First-principles data

Formula; Symmetry; Case; Theory; Remark; Result
rhombohedral ordered Hg₀.₂Zn₀.₈S₀.₄Te₀.₆; R3m; neutral tellurium-on-mercury antisite, 40-atom simulation cell, with respect to the elemental phases; LDA; doubtful: it includes the strain energy of another functional's geometry; defect formation energy 1.90 eV
monoclinic ordered Cd₀.₄Zn₀.₆S₀.₄Te₀.₆; Cm; cadmium-site indium (next to 4 Te), substituted fraction x = 1/6; HSE06; doubtful; substitution energy 1.15 eV
monoclinic PtMo₃Se₃STe₄; Cm; -; PET-MAD-S 1.6 (machine-learned potential); -; bulk modulus 63 GPa
orthorhombic Ga₃ZnMo₂Ta₄; Amm2; -; PET-OMAD-S (machine-learned potential); -; energy of formation -0.17 eV per atom
BaAuZnIn; R3m; Cd substituting for In, 1 in 8; HSE06; -; density of states within about 0.4 eV of the Fermi level 0.544 states/eV per atom
tetragonal SnAlMg₄; P4/mmm; aluminum-site zinc, substituted fraction x = 1/4; LAK; -; substitution energy -0.07 eV
monoclinic NbTl₂CsTeSe₃; Cm; -; HSE06; -; computed band gap 2.24 eV
monoclinic Ni₄CuAg₄; C2/m; -; EAM (force field); -; bulk modulus 110 GPa
tetragonal Ga₂Rh₂Sr; P4/nmm; (100) slab, film 4.3 angstroms in thickness; HSE06; doubtful: it includes the strain energy of another functional's geometry; surface energy 1.04 J/m²
hexagonal Al₂Ag₂PtPdY₆Mg₆; P6̄; -; r2SCAN; -; volume 22.9 Å³ per atom
tetragonal In₂Ni₈P; P4/mmm; -; r2SCAN; -; "lattice constant a 3.662 Å; lattice constant c 10.09 Å"
rhombohedral ordered Ba₂Si₀.₅Ge₀.₅; R3̄m; (112̄0) slab, film 8.3 angstroms in thickness; r2SCAN+D3(BJ)-ATM; -; work function 2.44 eV
monoclinic In₃ScS₆; P2₁/m; scandium-site yttrium, substituted fraction x = 1/4; PBEsol; -; substitution energy -0.82 eV
CsV5Se8; C2/m; -; PBEsol; doubtful; "lattice constant a 18.11 Å; lattice constant b 3.422 Å; lattice constant c 9.199 Å"
CaLaCuTe3; P21/m; (001) surface, 9.6 Å film; r2SCAN+rVV10; -; surface energy 0.39 J/m²
tetragonal In₄AgLa₅; P4/mmm; -; v2-sregTM; -; density of states within about 0.2 eV of the Fermi level 0.832 states/eV per atom
tetragonal Ni₁₅FeMn₄; P4/mmm; -; optB86b-vdW; doubtful: it includes the strain energy of another functional's geometry; energy of formation -0.09 eV per atom
tetragonal Ru₄TaHf₃; P4/mmm; hafnium-site manganese (site 2 of 2), substituted fraction x = 1/12; PBEsol; -; "density of states within about 0.4 eV of the Fermi level 0.468 states/eV per atom; spin polarisation near the Fermi level 2.28 %; net spin moment of the cell 4.973 μB; largest spin moment on one atom 3.874 μB"
tetragonal PdTi₄S₈; I4̄m2; neutral missing sulfur atom (3-fold site), 26-atom simulation cell, with respect to the elemental phases; r2SCAN+SOC; -; defect formation energy 2.26 eV
tetragonal CoK₅SeO₂; P4/mmm; neutral missing selenium atom, 36-site supercell; vdW-DF-C09; -; computed gap between filled and empty levels 0.276 eV
hexagonal Cu₂Au₇; P6̄2m; (101̄0) slab, film 6.7 angstroms in thickness; vdW-DF-cx; doubtful; work function 5.30 eV
tetragonal AuNi₄Y₂As₃; P4̄m2; neutral missing nickel atom (site 2 of 3), 30-site supercell; PBEsol; -; density of states within about 0.4 eV of the Fermi level 0.610 states/eV per atom
Fe5Pt4Pd; P4/mmm; (101) surface, 10.6 Å film; HSE03; -; net moment 1.87 μB per atom
tetragonal Fr₂AsCl₅; I4mm; neutral missing chlorine atom (site 2 of 2), 32-site supercell; r2SCAN; -; "mean outward shift of the defect site's first shell of neighbours -0.208 Å; largest shift of a host atom 0.314 Å"